[DFT (PBEsol)] amorphous SiO₂ with 4.1 OH/nm², band of the rock of CH3 bonded to Si (the highest in wavenumber of 3 such; 3 modes per cell) at the reacting site after the step O-H* + SiMe3Cl → O-SiMe3* + HCl, in-plane cell area of 1.5 nm² (remark: not checked against measurements; one small patch, and a learned potential made the glass; the product may have lower forms): infrared intensity (per cell, field normal to the surface) = 57 km/mol
[r2SCAN meta-GGA] V_O–H complex near the a-HfO₂/a-InGaZnO₄ interface, 1.1 Å deep in a-HfO₂, measured from interface 1 (remark: one site in one model; the passivant doesn't stay bonded at the defect; this method missed its lab check): O-H bond length (charge state +3) = 1.003 Å, harmonic O-H stretch wavenumber (charge state +3) = 2990 cm-1, anharmonic O-H stretch wavenumber (charge state +3) = 2573 cm-1, harmonic O-D stretch wavenumber (charge state +3) = 2177 cm-1, anharmonic O-D stretch wavenumber (charge state +3) = 1963 cm-1
[LAK on r²SCAN geometries] amorphous InGaZnO₄ (a-InGaZnO₄), O atom (bonded to 1 In, 1 Ga and 1 Zn; 3.58 Å from the defect) at interstitial H (charge +1; as a hydroxyl; nearest metals Zn at 2.5 Å, Zn at 2.5 Å, In at 2.6 Å, In at 2.8 Å and In at 3.1 Å) (remark: such values missed their lab check; a learned potential made the glass; includes a lasting rearrangement of the glass; the sign means little, as η is near 1): quadrupole coupling C_Q of ¹⁷O = 4.77 MHz
[vdW-DF2] CoCp(CO)2 adsorbed on Ru(0001), with a quarter layer of O in hcp hollows (2×2), non-dissociative adsorption, θ = 0.99 nm⁻²: shortest bond from adsorbate C to surface Ru = 2.20 Å
[LAK on r²SCAN geometries] a-InGaZnO (In:Ga:Zn = 2:1:3), O atom (bonded to 1 Ga and 3 Zn; 3.26 Å from the defect) at interstitial H (charge -1; as H on metal; nearest metals Zn at 1.6 Å, Zn at 1.7 Å, In at 2.9 Å, In at 3.1 Å and Zn at 3.3 Å) (remark: such values missed their lab check; a learned potential made the glass; usually not the lowest form at this charge): quadrupole coupling C_Q of ¹⁷O = 1.42 MHz
[r²SCAN+rVV10] Cu_2 on fully CH₃-terminated Si(111) (one CH₃ on each top Si atom), putative global minimum, unreacted with the surface (remark: this method missed its lab check; an atom lies within the surface; may include a change of the surface itself; includes the cost of raising sunken adatoms to the surface): binding energy per atom against isolated adatoms (positive if bound) = -0.74 eV, energy to detach one atom as an isolated adatom = -1.49 eV
[LAK on r²SCAN geometries] non-crystalline In-Zn oxide of metal composition In:Zn = 1:3, Zn atom (bonded to 5 O; 3.37 Å from the defect) at an O vacancy (charge 0; the missing O was bonded to 1 In and 3 Zn; nearest metals In at 1.7 Å, Zn at 1.8 Å, Zn at 1.9 Å, Zn at 2.3 Å and Zn at 3.4 Å) (remark: such values missed their lab check; a learned potential made the glass): quadrupole coupling C_Q of ⁶⁷Zn = -13.5 MHz
[optB88-vdW//rev-vdW-DF2] reaction MoCl5(g) + 5/2 chd(g) → Mo(s) + 5/2 C6H6(g) + 5 HCl(g), chd: 1,3-cyclohexadiene (remark: this method missed its lab check, putting depositions too far uphill): electronic reaction energy = 0.46 eV, reaction free energy with each gas at 1 bar (200 °C) = -2.38 eV, reaction free energy with each gas at 1 bar (300 °C) = -2.88 eV, reaction free energy with each gas at 1 bar (400 °C) = -3.37 eV
[r2SCAN meta-GGA] a-InGaZnO (In:Ga:Zn = 3:2:1), O atom (bonded to 1 In, 1 Ga and 1 Zn; 3.67 Å from the defect) at interstitial H (charge +1; as a hydroxyl; nearest metals In at 2.4 Å, In at 2.6 Å, Ga at 2.6 Å, Ga at 2.6 Å and Zn at 2.7 Å) (remark: such values missed their lab check; a learned potential made the glass; the sign means little, as η is near 1): quadrupole coupling C_Q of ¹⁷O = -5.04 MHz, field-gradient asymmetry η = 0.91
[r²SCAN on r²SCAN+rVV10 geometries] clean Co(0001), surface Co atom (bonded to H and 9 Co; level with the adsorbate-free surface's top heavy atom; one of 2 alike) beside reacted MeSH (split into CH3S (on Co) and H (on Co)), adsorbed at an areal density of 1.19/nm² (remark: other products may be lower): Bader charge of Co (ground state) = 0.06 e, Bader charge of Co (with the core hole, counting its charge) = -0.06 e, local spin moment of Co (ground state) = 1.82 μB, local spin moment of Co (with the core hole) = 0.47 μB
[rev-vdW-DF2] the reaction 3 Mo(s) + HCOOH(g) → Mo2C(s) + MoO2(s) + H2(g) (remark: not checked against measurements): electronic reaction energy = -2.92 eV, reaction free energy with each gas at 1 bar (200 °C) = -2.76 eV, reaction free energy with each gas at 1 bar (300 °C) = -2.68 eV, reaction free energy with each gas at 1 bar (400 °C) = -2.61 eV
[r2SCAN meta-GGA] Os₂Al₃ (I4/mmm), Cl at the Al position, 4e sublattice of Al: relaxation volume (245-site supercell) = 2.2 Å³, distance from the defect atom to the nearest Os atom = 2.35 Å, displacement of the Cl defect atom from the center of its site = 0.24 Å, Bader charge of the Cl defect atom = -0.68 e
[HSE06 at r²SCAN's lattice] m-hafnium(IV) oxide, defect pair of F at the O position and an interstitial H atom, charge -2, at a 4-fold site of O, C1 symmetry, local vibrational mode: the 2nd highest of 3: harmonic wavenumber = 1407 cm-1
[r²SCAN+rVV10] hydroxyl-terminated α-Al₂O₃(0001) (15.3 μ-OH/nm²), gain peak (mostly the O-H stretch of OH bonded to two Al and Hf) in the infrared difference spectrum (after less before, reacting groups only, field normal to the surface, 20 cm-1 line width) of the step O-H* + Hf(OMe)4 → O-Hf(OMe)3* + MeOH, in-plane cell area of 1.4 nm² (remark: not checked against measurements; the product may have lower forms): infrared intensity gained (per cell, as that of one line of the same height) = 3.5 km/mol
[harmonic transition-state theory on r²SCAN+rVV10//rev-vdW-DF2] RhH(PF₃)₃* → RhH(PF₃)₂* + PF₃* on Rh(111) (remark: the same calculation in rev-vdW-DF2 missed its lab check on barriers; a bond is so stretched that an adsorbate may be little more than its pieces; a ligand is bound by another atom than usual; no saddle was found on the path; the slab's lower magnetic state isn't used): log10 of the backward rate constant in s⁻¹ (300 °C, per site at unit coverages) = 6.7
[PBE0-D3(BJ)] gas-phase reaction WCp(CO)2(NO) → W(CO)2(NO) + Cp (remark: not checked against measurements): bond dissociation enthalpy at 298 K = 545.5 kJ/mol, reaction entropy at 298 K and 1 bar = 216 J/(mol K)
[ωB97M-V//ωB97X-D3(BJ)] gaseous BCl(OSiH3), name: chloro(siloxo)boron (remark: not checked against measurements): adiabatic electron affinity (the anion is rearranged) = 2.62 eV
[r²SCAN + T-matrix and Boltzmann transport] AlN (aluminium nitride), Sc at the Al position, neutral charge state, isotropic average (remark: this method missed its lab check): lattice thermal conductivity at 300 K (1e17 defects/cm³) = 344 W/(m K), lattice thermal conductivity at 300 K (1e18 defects/cm³) = 340 W/(m K), lattice thermal conductivity at 300 K (1e19 defects/cm³) = 307 W/(m K), lattice thermal conductivity at 300 K (1e20 defects/cm³) = 201 W/(m K), lattice thermal conductivity at 300 K (1e21 defects/cm³) = 84.2 W/(m K)
[LDA on r²SCAN+rVV10 geometries] a free-standing (001) film of 6 cation layers cut from tetragonal (P42/nmc) Hf0.5Zr0.5O2, indexed on a 3.6 × 3.6 × 5.2 Å cell, Hf and Zr in alternate planes, at +3% biaxial strain, bare, held to its symmetry (remark: not checked against measurements; keeps its phase only while its symmetry is held): surface energy (mean of both faces, relative to the equally strained crystal) = 1.7 J/m2, energy relative to the bulk monoclinic (P21/c) phase without strain = 721.9 meV per cation, magnitude of the difference between its faces' vacuum levels = 0.00 eV
[RPBE//rev-vdW-DF2] SiH₂CH₂CHCH₂_ad → SiHCH₂CHCH₂_ad + H_ad on IrSi (011) (Si-terminated, axes b < a < c) (remark: not checked against measurements): reaction energy (each species adsorbed separately) = -0.14 eV
[r2SCAN meta-GGA] non-crystalline Ga-Zn oxide of metal composition Ga:Zn = 1:2, Zn atom (bonded to 4 O; 3.60 Å from the defect) at interstitial H (charge +1; as a hydroxyl; nearest metals Zn at 2.5 Å, Zn at 2.5 Å, Zn at 2.5 Å, Zn at 2.9 Å and Ga at 2.9 Å) (remark: not checked against measurements; a learned potential made the glass; without the cell's charged background, about 0.2 eV higher per unit of positive charge; with the core hole its sign may differ): initial-state Zn 1s binding-energy shift (relative to its element's mean in the defect-free film) = 0.24 eV, initial-state Zn 1s binding-energy shift (relative to the same atom without the defect) = -0.05 eV
[DFT (PBEsol)] perovskite LaLuO3, (001) film at 0% biaxial strain, space group Pnma, pseudocubic axes a ≤ b, single domain at 0 K and fixed strain (remark: not checked against measurements): mean static permittivity = 31.0, static permittivity normal to the film = 28.5, static permittivity along a = 28.4, static permittivity along b = 36.0, static permittivity along c = 28.5
[r²SCAN+rVV10] wurtzite ZnO doped with 25% Be on the cation sites, (0001)-oriented film at +1% biaxial strain, single Zn₃₆Be₁₂O₄₈ special quasirandom structure (remark: this method missed its lab check): optical permittivity perpendicular to c = 3.89, optical permittivity along c = 3.94
[RPBE//r²SCAN+rVV10] bare Si(001)-2×1 surface, reaction Ge (adatom) + Si (top layer) → Ge (top layer) + Si (adatom) (an adatom's exchange into the top layer), A = 2.36 nm² per surface cell (remark: not checked against measurements; a bare dimer is flat rather than buckled in some state; a structure isn't fully relaxed; its electronic state is in doubt; the path was followed in a higher electronic state): activation barrier = 1.33 eV, reverse barrier = 0.71 eV
[harmonic transition-state theory on RPBE//rev-vdW-DF2] RuH(PF₃)₄* dissociation to RuH(PF₃)₃* + PF₃* over the Ru/Si-terminated CsCl-type RuSi(110) slab (remark: no saddle was found on the path): log10 of the forward rate constant in s⁻¹ (200 °C) = 10.8, log10 of the forward rate constant in s⁻¹ (300 °C) = 11.3, log10 of the forward rate constant in s⁻¹ (400 °C) = 11.7, log10 of the backward rate constant in s⁻¹ (300 °C, per site at unit coverages) = -9.2
[DFT (PBEsol)] 180° domain boundary on (213̄0) in wurtzite BN, IDB*, kink density 1 per 2.5 cells, wall displacement via kink migration, ε_xx = ε_yy = +4% with z along the polar axis (remark: not checked against measurements; the path didn't fully converge): barrier for the whole wall to move one step = 578.1 mJ/m²
[r2SCAN meta-GGA] a-InGaZnO (In:Ga:Zn = 1:1:2), Zn atom (bonded to 4 O; 3.22 Å from the defect) at an O vacancy holding two H (charge +2; as one H on metal and a hydroxyl; the missing O was bonded to 1 In and 3 Zn; nearest metals Zn at 2.0 Å, Zn at 2.0 Å, In at 2.1 Å, Zn at 2.4 Å and Zn at 3.6 Å) (remark: not checked against measurements; a learned potential made the glass; without the cell's charged background, about 0.2 eV higher per unit of positive charge; with the core hole its sign may differ): initial-state Zn 1s binding-energy shift (relative to its element's mean in the defect-free film) = 0.05 eV, initial-state Zn 1s binding-energy shift (relative to the same atom without the defect) = 0.25 eV
[r²SCAN with HSE06 band edges] zinc-blende ZnSe (F-43m), interstitial As, in the growth that favours it most, with chemical potentials relative to the elements of 0 eV for As (remark: a lower state may be missing; the guest may have taken a host atom's site; an unsure finite-size correction; not checked against measurements): formation energy with Fermi level at valence band top (charge +3) = 1.67 eV
[r²SCAN+rVV10] β-Si₃N₄(0001) bearing 6.0 NH₂ groups and 6.0 NH groups per nm², reaction N-H* + N-SiH3* → (N)2SiH2* + H2 (later ligand exchange; following N-H* + SiH3(NiPr2) → N-SiH3* + HNiPr2; the grafted Si is bonded to one NH of the surface), A = 1.50 nm² per surface cell (remark: not checked against measurements): reaction energy (to the separated products) = 0.06 eV, reaction energy (to the adsorbed products, before desorption) = 0.00 eV, desorption energy of the gaseous product = 0.06 eV
[ωB97M-V//ωB97X-D3(BJ)] gaseous Al(allyl), name: (allyl)aluminium: ground-state spin multiplicity = 1
[ωB97M-V//PBE0-D3(BJ)] gas-phase reaction Os(PF3)5 → Os(PF3)4 + PF3 (remark: this method missed its lab check): bond dissociation enthalpy at 298 K = 219.7 kJ/mol, Gibbs energy of reaction at 298 K and 1 bar = 165 kJ/mol, Gibbs energy of reaction at 500 K and 1 bar = 125 kJ/mol, Gibbs energy of reaction at 700 K and 1 bar = 87 kJ/mol
[r²SCAN+rVV10] a free-standing (011) film of 8 cation layers cut from monoclinic (P21/c) ZrO2, 1×2 cell, bare (remark: this method missed its lab check): change from the bulk in the spacing between cation layers 1 and 2 (counted from the surface, mean of both faces) = -17.1 %, change from the bulk in the spacing between cation layers 2 and 3 (counted from the surface, mean of both faces) = 6.0 %, change from the bulk in the spacing between cation layers 3 and 4 (counted from the surface, mean of both faces) = -3.5 %, change from the bulk in the spacing between cation layers 4 and 5 (counted from the surface, mean of both faces) = 1.8 %